DFT results

r2SCAN gives the platinum gold oxide Pt₇AuO₁₆ in P-1, no. 2 a largest atomic moment of 0.30 μB, a magnetisation of 0.00 T and a lead of parallel spins over the best other order of -2 meV per magnetic atom.
r2SCAN+U predicts that Ca2Ni2O5 in C2 has a largest atomic moment of 0.78 μB, a magnetisation of 0.00 T and a lead of parallel spins over the best other order of -10.4 meV per magnetic atom.
r2SCAN+U predicts that Sr2MnFeO6 in P4/mmm (remark: the magnetic order is undecided) has a largest atomic moment of 3.47 μB, a magnetisation of 0.00 T, a size of the spin polarisation at Fermi level of 0.0 % and a lead of parallel spins over the best other order of 0.0 meV per magnetic atom.
r2SCAN gives LaThAl3 in Cmcm (remark: the magnetic order is undecided) a largest atomic moment of 0.13 μB, a magnetisation of 0.03 T, a size of the spin polarisation at Fermi level of 0.0 % and a lead of parallel spins over the best other order of 2 meV per magnetic atom.
r2SCAN predicts that the Ti-Cu-Cd compound Ti₂CuCd in P4/mmm, no. 123 (remark: the magnetic order is undecided) has a largest atomic moment of 0.77 μB, a magnetisation of 0.00 T, a size of the spin polarisation at Fermi level of 0.0 % and a lead of parallel spins over the best other order of -3 meV per magnetic atom.
r2SCAN gives NbAsS₂ in R-3m, no. 166 a largest atomic moment of 0.43 μB, a magnetisation of 0.00 T, a size of the spin polarisation at Fermi level of 0.0 % and a lead of parallel spins over the best other order of -4.8 meV per magnetic atom.
r2SCAN+rVV10 predicts that the lithium titanium telluride LiTiTe₂ in P-3m1, no. 164 (remark: the magnetic order is undecided) has a largest atomic moment of 0.92 μB, a magnetisation of 0.12 T, a size of the spin polarisation at Fermi level of 99 % and a lead of parallel spins over the best other order of 2 meV per magnetic atom.
r2SCAN gives the Hf-Cr-Ga compound HfCr₂Ga₄ in I4/mmm, no. 139 a largest atomic moment of 2.97 μB, a magnetisation of 0.00 T, a size of the spin polarisation at Fermi level of 0.0 % and a lead of parallel spins over the best other order of -207 meV per magnetic atom.